Computed values

Compound  Space group  System  Functional  Remark  Result
trigonal TaNbS2  P-31m  -  GGA-PBEsol  -  energy of formation -1.0 eV per atom
orthorhombic Na3HF2  Immm  -  WC  -  mean electron mass 0.71 electron masses
hexagonal SrCuSi  P6_3/mmc  -  r²SCAN  -  lowest optical phonon at the zone centre (negative if imaginary) 83.97 cm⁻¹
cubic HfPdCuIn  F-43m  -  SevenNet-l3i5 (machine-learned potential)  -  shear modulus (Hill average) 27.48 GPa; Young's modulus (Hill average) 77.06 GPa; elastic constant C11 150.2 GPa; elastic constant C12 121.5 GPa; elastic constant C44 42.38 GPa; Poisson's ratio (Hill average) 0.402
orthorhombic HfNbN2  Pmm2  -  GGA-PBEsol  -  volume 11 Å³ per atom
tetragonal BaAu2Ga2  I4/mmm  -  vdW-DF2  -  density of states within about 0.2 eV of the Fermi level 0.666 states/eV per atom
cubic Lu4O  Pm-3m  -  LDA  -  volume 20 Å³ per atom
orthorhombic Ag3Sn  -  -0.75% [010] uniaxial strain  r²SCAN  -  energy relative to the unstrained cell 0.215 meV/atom; uniaxial stress, positive in tension -0.605 GPa
tetragonal Ag2Cu2TiTe4  I-42m  (001) plane strained biaxially by -1.5%  GGA-PBEsol  without LO-TO splitting  top optical phonon 277 cm⁻¹
cubic Cs2LiAlCl6  Fm-3m  (111) plane strained biaxially by +1.5%  LDA  -  computed band gap 3.6 eV
triclinic SiGe7O16  P1  -  r²SCAN  -  computed band gap 4.2 eV
monoclinic YScIn2N4  C2/m  (001) plane strained biaxially by -2.4%  MACE-MPA-0 (machine-learned potential)  -  volume 13 Å³ per atom
cubic ScCo4Au  F-43m  -  HSE  -  computed band gap 0.0 eV
monoclinic LaInF4  C2/c  -  GGA-PBEsol  without LO-TO splitting  top optical phonon 482 cm⁻¹
orthorhombic TaNi3  Fmmm  -  GGA-PBEsol  -  bulk modulus 245 GPa
Zr4BN3  Pm-3m  -  r2SCAN+SOC  -  volume 13 Å³ per atom